Calculated properties

Within transition-state theory on rev-vdW-DF2//r2SCAN+rVV10, the reaction N-H* + HfCp(NMe2)3 → N-Hf(C5H5)(NMe2)2* + HNMe2 (HfCp(NMe2)3 = (cyclopentadienyl)tris(dimethylamido)hafnium) at a full inhibitor layer of butyltrihydroxysilane (bound by Si(nBu)(OH)3 + NH2* → SiC4H11O3* + NH3; 3.4 per nm²) on amorphous Si3N4 film surface with NH2 and NH site densities of 4.3 and 4.3 nm⁻², respectively (10 Pa gas pressure, 1.16 nm² cell) (remark: not checked against measurements; from a constrained structure, not a true saddle; its edge-sharing tetrahedra may be unusually reactive; one patch of a glass that a learned potential made; the slab has a lower form; with estimated vibrations) is found to have a log k (base 10, k in s⁻¹) for the surface reaction from the adsorbed state at 250 °C of -57.4.

Within transition-state theory on ωB97M-V//r2SCAN+rVV10, the reaction RuCpEt(CO)2 → Ru(C5H5)Et(CO)* + CO (RuCpEt(CO)2 = dicarbonyl(cyclopentadienyl)(ethyl)ruthenium) at a full inhibitor layer of (dimethylamino)trimethylsilane (bound by SiMe3(NMe2) + H* → SiC3H9* + C2H7N; 0.7 per nm²) on amorphous SiO2 with a methylated surface, used as a model of SiOCH, having 2.8 Si-CH3 and 1.4 OH per square nanometer (10 Pa gas pressure, 1.45 nm² cell) (remark: not checked against measurements; an unconfirmed saddle; one patch of a glass that a learned potential made; the slab may have a lower form; with estimated vibrations) is found to have a log k (base 10, k in s⁻¹) for the surface reaction from the adsorbed state at 250 °C of -6.8.

The reaction [C5HF6O2]* + Hf(NMe2)4 → NMe2* + [C5HF6O2]Hf(NMe2)3* (Hf(NMe2)4 = tetrakis(dimethylamido)hafnium) at a full inhibitor layer of hexafluoroacetylacetone (enol) (bound by Hhfac → C5HO2F6* + ½ H2; 2.5 per nm²) on bare (0001) face of ruthenium (10 Pa gas pressure, 1.57 nm² cell) was studied in transition-state theory on optB88-vdW//r2SCAN+rVV10 (remark: not checked against measurements; from a constrained structure, not a true saddle; with estimated vibrations), where its log k (base 10, k in s⁻¹) for the surface reaction from the adsorbed state at 250 °C equals -18.6.

Within transition-state theory on HSE06-D3(BJ)//r2SCAN+rVV10, the reaction MoCl5 → MoCl4* + Cl* at a full inhibitor layer of acetic acid (bound by AcOH + OH* → C2H3O2* + H2O; 5.4 per nm²) on amorphous Al2O3 with 7.2 OH/nm² (10 Pa gas pressure, 1.11 nm² cell) (remark: not checked against measurements; from a constrained structure, not a true saddle; one patch of a glass that a learned potential made; the reference layer relaxed to a lower form; the slab has a lower form; with estimated vibrations) is found to have a log k (base 10, k in s⁻¹) for the surface reaction from the adsorbed state at 400 °C of -14.7.

Within transition-state theory on HSE06-D3(BJ)//r2SCAN+rVV10, the reaction Hf(NMe2)4 → HfC8H24N4(H)* (in which the surface's O-H bond parts, with what it took from the surface in brackets; Hf(NMe2)4 = tetrakis(dimethylamido)hafnium) at a full inhibitor layer of butylphosphonic acid (bound by BuPO3H2 + OH* → PC4H10O3* + H2O; 3.3 per nm²), less one molecule per cell, on amorphous HfO2 with 6.7 OH/nm² (10 Pa gas pressure, 1.19 nm² cell) (remark: not checked against measurements; from a constrained structure, not a true saddle; one patch of a glass that a learned potential made; with estimated vibrations) is found to have a log k (base 10, k in s⁻¹) for the surface reaction from the adsorbed state at 250 °C of 7.9.

The reaction [S]* + Ta(NMe2)5 → NMe2* + [S]Ta(NMe2)4 (Ta(NMe2)5 = pentakis(dimethylamido)tantalum) at a full inhibitor layer of butanethiol (bound by BuSH → C4H9* + S* + ½ H2; 2.7 per nm²) on bare (110) face of tungsten (10 Pa gas pressure, 1.48 nm² cell) was studied in transition-state theory on rev-vdW-DF2//r2SCAN+rVV10 (remark: not checked against measurements; with estimated vibrations), where its log k (base 10, k in s⁻¹) for the surface reaction from the adsorbed state at 250 °C equals -15.5.

Within transition-state theory on ωB97M-V//r2SCAN+rVV10, the reaction [C5H13O2Si]* + Hf(NMe2)4 → NMe2* + [C5H13O2Si]Hf(NMe2)3* (Hf(NMe2)4 = tetrakis(dimethylamido)hafnium) at a full inhibitor layer of trimethoxy(propyl)silane (bound by Si(nPr)(OMe)3 + H* → SiC5H13O2* + CH4O; 2.3 per nm²) on hydroxylated monoclinic ZrO2 (-111) surface with a bridging OH density of 4.5 nm⁻² (10 Pa gas pressure, 1.33 nm² cell) (remark: not checked against measurements; from a constrained structure, not a true saddle; with estimated vibrations) is found to have a log k (base 10, k in s⁻¹) for the surface reaction from the adsorbed state at 250 °C of -28.2.

Within transition-state theory on HSE06-D3(BJ)//r2SCAN+rVV10, the reaction O-[C4H12NSi]* + Ru(EtCp)2 → O-Ru(EtCp)* + [C4H12NSi]EtCp (Ru(EtCp)2 = bis(ethylcyclopentadienyl)ruthenium) at a full inhibitor layer of bis(dimethylamino)dimethylsilane (bound by SiMe2(NMe2)2 + H* → SiC4H12N* + C2H7N; 3.1 per nm²), less one molecule per cell, on amorphous Ta2O5 with 4.7 OH per nm² (1.27 nm² cell, gas at 10 Pa) (remark: not checked against measurements; from a constrained structure, not a true saddle; one patch of a glass that a learned potential made; the slab has a lower form; with estimated vibrations) is found to have a log k (base 10, k in s⁻¹) for the surface reaction from the adsorbed state at 250 °C of -38.0.